| crystal | symmetry | system | method | remark | result |
|---|---|---|---|---|---|
| MgSb₂F₈ | C2/m, no. 12 | 2D slab, 1-layer slab | HSE06+D3 | - | conduction-band effective mass 2.45 m0 |
| ScRhAs | P-62m | (10-10) surface, 22.7 Å film | DFT-r2SCAN | - | work function φ 3.5 eV |
| SrAg₃Ga₂ (110) | C2/m, no. 12 | 4.1 Å thick layer | r2SCAN+D4 | doubtful: it includes the strain energy of another functional's geometry | surface energy γ 1.0 J/m² |
| ZrSnSSe₃ | Pmn2₁, no. 31 | 2D slab, 1-layer slab | HSE06+D3(BJ) | - | computed direct band gap 1.257 eV |
| GeSi₃C₃Sn (010) | Amm2, no. 38 | 13.8 Å thick layer | DFT-r2SCAN | - | work function φ 4.9 eV |
| LaYRu₂Zn | Imm2, no. 44 | neutral Y antisite on the Zn site, supercell size: 30 atoms, reference: pure elements | MACE-MPA-0 (machine-learned potential) | - | defect formation enthalpy ΔH_f 0.3 eV |
| ordered Cd₀.₅Hg₀.₅S | Pna2₁, no. 33 | - | DFT-PBEsol | - | average volume per atom 25 Å3/atom |
| Cr₇Ge | Im3̄m, no. 229 | well-separated dopants | DFT-r2SCAN | doubtful | DOS within ~0.4 eV of E_F 0.512 states/eV per atom; near-E_F spin polarization -44.91 %; M_tot per cell 4.373 μ_B; highest spin moment of any atom 2.780 μ_B |
| Ir₂ZnGa | Fm3̄m, no. 225 | In-for-Ga substitution, 1/8 substitution | HISS | - | DOS within ~0.4 eV of E_F 0.203 states/eV per atom |
| Ca8ZnCd3Si4 | Pm-3m | - | DFT-PBEsol | - | formation energy -0.4 eV per atom |
| ordered K₀.₂₅Na₁.₇₅O | P3m1, no. 156 | - | DFT-HSE06 | - | formation energy -1.0 eV per atom |
| CuIn | I4/m, no. 87 | neutral In vacancy, 24 atoms/cell | DFT-r2SCAN | - | average outward displacement of the defect's nearest neighbors -0.049 Å; largest atomic shift in the host crystal 0.228 Å |
| Ba₃Sr₃Ca (0001) | P6₃/m, no. 176 | 13.7 Å thick layer | HISS | - | computed E_gap 0.0 eV |
| LaAu₃As₂ (010) | P1̄, no. 2 | 14.1 Å thick layer | HSEsol | doubtful: it includes the strain energy of another functional's geometry | surface energy γ 0.5 J/m² |
| TiZrTaSe6 | R3 | - | DFT (LDA) | - | computed E_gap 0.0 eV |
| Nb₂VAu₂ | I4/mmm, no. 139 | Ti-for-vanadium substitution, 1/5 substitution | DFT-r2SCAN | - | DOS within ~0.4 eV of E_F 0.711 states/eV per atom |